r²SCAN+rVV10 predicts that the reaction Si-CH3 + CH3OH → Si-OCH3 + CH4 of one molecule with one Si-CH3 bond in amorphous Si<sub>36</sub>N<sub>22</sub>C<sub>28</sub>H<sub>54</sub> (SiCN:H, [H] = 39 at.%) (TS structure, single representative site, starting from Si-C length 1.87 Å, attacked Si coordination 1 N + 3 C, leaving C coordination 3 H + 1 Si, angles at C of 111, 111 and 112 deg to the bond) (remark: the glass is a bond-switching model) has an imaginary frequency (rest of the glass fixed) of 1031 1/cm, a distance between the attacked Si and the leaving C of 2.28 Å, an interatomic distance from the attacked Si center to the O of the reacting molecule of 2.08 Å, a r(O_mol···H_transferred) of 1.29 Å and a C(leaving)–H(transferred) distance of 1.31 Å. r²SCAN+rVV10 predicts that the reaction P=O + NH3 → P(NH2)-OH of one molecule with one P=O bond in Si<sub>28</sub>B<sub>6</sub>P<sub>4</sub>O<sub>75</sub> glass (a borophosphosilicate with Si, B and P in the atomic proportions 14:3:2) (at one 1.45 Å bond picked for a low transition state, with the attacked P bonded to O at 1.45, O at 1.56, O at 1.57 and O at 1.58 Å, and the double bond's O to P at 1.45 Å, the 1st of 2 such, at the transition state) (remark: the glass is a bond-switching model) has an imaginary frequency (rest of the glass fixed) of 1282 1/cm, a distance from the attacked P to the double bond's O of 1.56 Å, an interatomic distance from the attacked P center to the N of the reacting molecule of 1.85 Å, a r(N_mol···H_transferred) of 1.36 Å and a distance from the double bond's O to the transferred H of 1.19 Å. r²SCAN+rVV10 predicts that the reaction Si-N + H2O → Si-OH + H-N of one molecule with one Si-N bond in amorphous SiOCN with 11% H (modelled as Si40O40N18C10H14) (at one 1.73 Å bond picked as typical, with the attacked Si bonded to 2 O, 1 N and 1 C, and the leaving N to 3 Si at angles of 116° and 118° to the bond, at the transition state) (remark: the glass is a bond-switching model; the attacked bond doesn't fully break; a higher saddle may lie on the way) has an imaginary frequency (rest of the glass fixed) of 562 1/cm, a distance between the attacked Si and the leaving N of 1.88 Å, an interatomic distance from the attacked Si center to the O of the reacting molecule of 1.97 Å, a r(O_mol···H_transferred) of 1.34 Å and a N(leaving)–H(transferred) distance of 1.17 Å. r²SCAN+rVV10 predicts that the reaction Si-CH3 + H2S → Si-SH + CH4 of one molecule with one Si-CH3 bond in methyl-terminated OSG (SiCOH) with Me/Si ≈ 0.67 (Si<sub>27</sub>C<sub>18</sub>O<sub>45</sub>H<sub>54</sub> cell) (at the TS, single site selected for low E<sub>TS</sub>, initial d(Si–C) = 1.83 Å, attacked Si bonded to 3 O + 1 C, leaving C to 3 H + 1 Si at θ = 111°, 111°, 111° from this bond) (remark: the glass is a bond-switching model) has an imaginary frequency (rest of the glass fixed) of 589 1/cm, a distance between the attacked Si and the leaving C of 2.14 Å, an interatomic distance from the attacked Si center to the S of the reacting molecule of 2.57 Å, a r(S_mol···H_transferred) of 1.82 Å and a C(leaving)–H(transferred) distance of 1.27 Å. r²SCAN+rVV10 predicts that the reaction Si-C + NH3 → Si-NH2 + H-C of one molecule with one Si-C bond in H-free amorphous silicon oxycarbide with 9 at.% C (Si<sub>42</sub>C<sub>10</sub>O<sub>64</sub> model) (at one 1.89 Å bond picked as typical, with the attacked Si bonded to 2 O and 2 C, and the leaving C to 4 Si at angles of 84°, 103° and 112° to the bond, at the transition state) (remark: the glass is a bond-switching model) has an imaginary frequency (rest of the glass fixed) of 895 1/cm, a distance between the attacked Si and the leaving C of 2.92 Å, an interatomic distance from the attacked Si center to the N of the reacting molecule of 1.74 Å, a r(N_mol···H_transferred) of 1.28 Å and a C(leaving)–H(transferred) distance of 1.31 Å. r²SCAN+rVV10 gives the reaction Si-O + H2S → Si-SH + H-O of one molecule with one Si-O bond in a-SiO<sub>2</sub> (at one 1.64 Å bond picked for a low product, with the attacked Si bonded to 4 O, and the leaving O to 2 Si at an angle of 128° to the bond, at the transition state) (remark: a learned potential made the glass) an imaginary frequency (rest of the glass fixed) of 880 1/cm, a distance between the attacked Si and the leaving O of 1.91 Å, an interatomic distance from the attacked Si center to the S of the reacting molecule of 2.36 Å, a r(S_mol···H_transferred) of 1.53 Å and an O(leaving)–H(transferred) distance of 1.33 Å. r²SCAN+rVV10 gives the reaction Si-N + H2S → Si-SH + H-N of one molecule with one Si-N bond in hydrogenated amorphous silicon nitride (SiN:H) with 20% H (modelled as Si44N62H26) (at one 1.79 Å bond picked for a low transition state, with the attacked Si bonded to 1 H and 3 N, and the leaving N to 1 H and 2 Si at angles of 119° and 126° to the bond, at the transition state) (remark: the glass is a bond-switching model) an imaginary frequency (rest of the glass fixed) of 652 1/cm, a distance between the attacked Si and the leaving N of 1.89 Å, an interatomic distance from the attacked Si center to the S of the reacting molecule of 3.14 Å, a r(S_mol···H_transferred) of 1.58 Å and a N(leaving)–H(transferred) distance of 1.34 Å. r²SCAN+rVV10 gives the reaction Si-F + H2 → Si-H + HF of one molecule with one Si-F bond in fluorosilicate glass (SiOF) with 7 atomic percent fluorine (model composition Si<sub>36</sub>F<sub>8</sub>O<sub>68</sub>) (at one 1.58 Å bond picked for a low product, with the attacked Si bonded to 1 F and 3 O, and the leaving F to 1 Si, at the transition state) (remark: the glass is a bond-switching model) an imaginary frequency (rest of the glass fixed) of 755 1/cm, a distance between the attacked Si and the leaving F of 2.07 Å, a Si···H separation of the attacked centre and the guest molecule's attacking atom of 1.62 Å, a H(attacking)–H(transferred) distance of 0.98 Å and a F(leaving)–H(transferred) distance of 1.18 Å. r²SCAN+rVV10 gives the reaction Si-N + H2O → Si-OH + H-N of one molecule with one Si-N bond in a-Hf<sub>2</sub>Si<sub>2</sub>O<sub>5</sub>N<sub>2</sub> (at one 1.69 Å bond picked as typical, with the attacked Si bonded to 3 O and 1 N, and the leaving N to 2 Si and 1 Hf at angles of 121° and 139° to the bond, at the transition state) (remark: a learned potential made the glass; the attacked bond doesn't fully break) an imaginary frequency (rest of the glass fixed) of 1361 1/cm, a distance between the attacked Si and the leaving N of 1.79 Å, an interatomic distance from the attacked Si center to the O of the reacting molecule of 1.89 Å, a r(O_mol···H_transferred) of 1.35 Å and a N(leaving)–H(transferred) distance of 1.28 Å. r²SCAN+rVV10 predicts that the reaction Si-C + H2 → Si-H + H-C of one molecule with one Si-C bond in amorphous hydrogenated silicon carbide (a-SiC:H) containing 42 at.% hydrogen (Si<sub>40</sub>C<sub>44</sub>H<sub>60</sub> model) (at one 1.89 Å bond picked as typical, with the attacked Si bonded to 4 C, and the leaving C to 2 H and 2 Si at angles of 105°, 107° and 115° to the bond, at the transition state) (remark: the glass is a bond-switching model; the highest of 2 saddles) has an imaginary frequency (rest of the glass fixed) of 1202 1/cm, a distance between the attacked Si and the leaving C of 2.12 Å, a Si···H separation of the attacked centre and the guest molecule's attacking atom of 2.50 Å, a H(attacking)–H(transferred) distance of 1.30 Å and a C(leaving)–H(transferred) distance of 1.29 Å. r²SCAN+rVV10 gives the reaction Si-OH + H2 → Si-H + H2O of one molecule with one Si-OH bond in amorphous SiO<sub>2</sub> with one OH group per six Si atoms (Si<sub>36</sub>O<sub>75</sub>H<sub>6</sub> model) (at one 1.62 Å bond picked for a low transition state, with the attacked Si bonded to 4 O, and the leaving O to 1 H and 1 Si at an angle of 118° to the bond, at the transition state) (remark: the glass is a bond-switching model) an imaginary frequency (rest of the glass fixed) of 1229 1/cm, a distance between the attacked Si and the leaving O of 1.77 Å, a Si···H separation of the attacked centre and the guest molecule's attacking atom of 1.75 Å, a H(attacking)–H(transferred) distance of 1.15 Å and an O(leaving)–H(transferred) distance of 1.13 Å. r²SCAN+rVV10 predicts that the reaction Si-O + HF → Si-F + H-O of one molecule with one Si-O bond in amorphous organosilicate dielectric (SiCOH) averaging 0.33 methyl groups per silicon atom (simulated as Si<sub>30</sub>C<sub>10</sub>O<sub>55</sub>H<sub>30</sub>) (activated complex for one scissile bond of 1.64 Å, chosen for a low-energy TS, Si under attack linked to 3 O and 1 C, leaving-group O linked to 2 Si at 124° to that bond) (remark: the glass is a bond-switching model) has an imaginary frequency (rest of the glass fixed) of 419 1/cm, a distance between the attacked Si and the leaving O of 1.79 Å, an interatomic distance from the attacked Si center to the F of the reacting molecule of 1.98 Å, a r(F_mol···H_transferred) of 1.27 Å and an O(leaving)–H(transferred) distance of 1.11 Å. r²SCAN+rVV10 gives the reaction P=O + HF → P(F)-OH of one molecule with one P=O bond in phosphosilicate glass with one P to eight Si (modelled as Si32P4O74) (at one 1.45 Å bond picked as typical, with the attacked P bonded to O at 1.45, O at 1.55, O at 1.55 and O at 1.59 Å, and the double bond's O to 1 P, at the transition state) (remark: the glass is a bond-switching model) an imaginary frequency (rest of the glass fixed) of 332 1/cm, a distance from the attacked P to the double bond's O of 1.53 Å, an interatomic distance from the attacked P center to the F of the reacting molecule of 2.19 Å, a r(F_mol···H_transferred) of 1.48 Å and a distance from the double bond's O to the transferred H of 1.04 Å. r²SCAN+rVV10 gives the reaction B-N + H2O → B-OH + H-N of one molecule with one B-N bond in amorphous SiBCN with 8% H (modelled as Si28B24N54C8H10) (at one 1.46 Å bond picked for a low transition state, with the attacked B bonded to 2 N and 1 C, and the leaving N to 1 B and 2 Si at angles of 109° and 114° to the bond, at the transition state) (remark: the glass is a bond-switching model; the attacked bond doesn't fully break) an imaginary frequency (rest of the glass fixed) of 1259 1/cm, a distance between the attacked B and the leaving N of 1.61 Å, an interatomic distance from the attacked B center to the O of the reacting molecule of 1.63 Å, a r(O_mol···H_transferred) of 1.20 Å and a N(leaving)–H(transferred) distance of 1.34 Å. r²SCAN+rVV10 predicts that the reaction Si-O + H2O → Si-OH + H-O of one molecule with one Si-O bond in a-Al<sub>2</sub>SiO<sub>5</sub> (one 1.61 Å bond taken as typical, in a 144° Si–O–Si linkage with 4 O on the attacked Si and 2 Si on the leaving-group O, on reaching the transition state) (remark: a learned potential made the glass; other bonds change too; the highest of 2 saddles; a higher saddle may lie on the way) has an imaginary frequency (rest of the glass fixed) of 674 1/cm, a distance between the attacked Si and the leaving O of 1.83 Å, an interatomic distance from the attacked Si center to the O of the reacting molecule of 1.79 Å, a r(O_mol···H_transferred) of 1.19 Å and an O(leaving)–H(transferred) distance of 1.21 Å. r²SCAN+rVV10 predicts that the reaction Si-C + H2O → Si-OH + H-C of one molecule with one Si-C bond in Si<sub>32</sub>C<sub>16</sub>O<sub>48</sub>H<sub>32</sub> supercell representing OSG (SiCOH) with one CH<sub>2</sub> bridge per three oxygen bridges (at the TS, single site selected for low E<sub>TS</sub>, initial d(Si–C) = 1.86 Å, attacked Si bonded to 3 O + 1 C, leaving C to 2 H + 2 Si at θ = 110°, 110°, 112° from this bond) (remark: the glass is a bond-switching model) has an imaginary frequency (rest of the glass fixed) of 1096 1/cm, a distance between the attacked Si and the leaving C of 2.28 Å, an interatomic distance from the attacked Si center to the O of the reacting molecule of 1.78 Å, a r(O_mol···H_transferred) of 1.13 Å and a C(leaving)–H(transferred) distance of 1.47 Å. r²SCAN+rVV10 predicts that the reaction Si-Si + H2 → Si-H + H-Si of one molecule with one Si-Si bond in a-Si:H supercell of composition H<sub>12</sub>Si<sub>108</sub> (hydrogen atomic fraction 10%) (at one 2.36 Å bond picked as typical, with the attacked Si bonded to 4 Si, and the leaving Si to 4 Si at angles of 88°, 102° and 111° to the bond, at the transition state) (remark: a learned potential made the glass; other bonds change too) has an imaginary frequency (rest of the glass fixed) of 1023 1/cm, a Si···Si separation between the attacked centre and the departing atom of 2.79 Å, a Si···H separation of the attacked centre and the guest molecule's attacking atom of 1.78 Å, a H(attacking)–H(transferred) distance of 1.19 Å and a Si(leaving)–H(transferred) distance of 1.74 Å.